Computed values

gas-phase reaction InMe2(NHMe) → InHMe2 + HN=CH2 / PBE0-D3(BJ) / magnitude of the transition state's imaginary frequency 634 cm-1 / C-H distance in the transition state (breaking bond) 1.743 Å / In-N distance in the transition state (breaking bond) 2.328 Å / In-H distance in the transition state (forming bond) 1.893 Å
rutile TiO$_2$ supercell (8 formula units) with 2 Hf substituting for Ti, single stress-free SQS cell, P1 / HSE06 on r2SCAN+rVV10 geometries (remark: not checked against measurements) / calculated band gap 3.73 eV
Si_Zn with added H near the a-Al$_2$O$_3$/a-InGaZn$_4$O$_7$ interface, 2.6 Å into the a-InGaZn$_4$O$_7$ from interface 1 / r²SCAN (remark: one site in one model; not checked against measurements) / binding energy (positive if bound) relative to a free H atom (charge +2 before and after) 0.28 eV
the aqueous cleavage of the B-O bond of B(OH)2-OSi(OH)3 (a cluster model of borosilicate glass) by water (helped by HF), 3 further explicit waters, etchant at 1 mol/L, associative path / ωB97M-V/SMD//B3LYP-D4 (remark: this method missed its lab check; the change with temperature is unreliable) / Gibbs energy barrier at 80 °C (largest rise from the reactants or any minimum reached first) 67.3 kJ/mol / log10 of the Eyring rate per bond in s⁻¹ (80 °C, 1 mol/L of etchant) 2.9
bare Ru(0001) surface, reaction [I]* + Hf(NMe2)4 → NMe2* + [I]Hf(NMe2)3* (Hf(NMe2)4 = tetrakis(dimethylamido)hafnium) at a full inhibitor layer of iodoethane (bound by EtI → C2H4* + I* + ½ H2; 2.5 per nm²), less one molecule per cell,, in-plane cell area 1.57 nm², pressure of the gas 10 Pa / transition-state theory on rev-vdW-DF2//r2SCAN+rVV10 (remark: not checked against measurements; with estimated vibrations) / log10 of the rate constant of the reaction from the adsorbed state in s⁻¹ (250 °C) 6.4
substitutional Y on the Hf site with a paired O vacancy at the 180° domain boundary on the (100) plane in polar Pca2₁ Hf$_{0.5}$Zr$_{0.5}$O$_2$, tetragonal motif retained, polar layers lined up, [001] layered cation order, net defect charge +1 e, frac. coords (0, 0, 0) and (0.25, -0.25, 0.25) in the nonpolar parent, O site (CN 3), 51 Å² of DW per defect, DW migration via O displacement within its own cation tetrahedron / LDA on r2SCAN+rVV10 geometries (remark: not checked against measurements; the defect changes its form as the wall passes; a layer can be half reversed, so the wall's places are only nominal; the wall slides freely from some places; the fixed cell favours places midway through a step; depends on the cell's width; uncorrected for its images' field, which can attract the wall) / highest overall climb for the wall to pass the defect (easier direction) 0.876 eV / highest overall climb for the wall to pass the defect (harder direction) 1.047 eV
TiBr$_4$* + AlI$_2$* → AlBrI$_2$* + TiBr$_3$* step on the (110) surface of Al$_3$Ti with Al termination / optB88-vdW//rev-vdW-DF2 (remark: this method puts whole depositions too far uphill; the program warned about an electronic state) / reaction energy (each species adsorbed separately) 0.14 eV
Zr (space group P6$_3$/mmc, No. 194), cobalt diffusing interstitially / PBEsol on r2SCAN geometries (remark: not checked against measurements; a lower path may be missing) / solution energy at the highest saddle (against bulk Co) 0.94 eV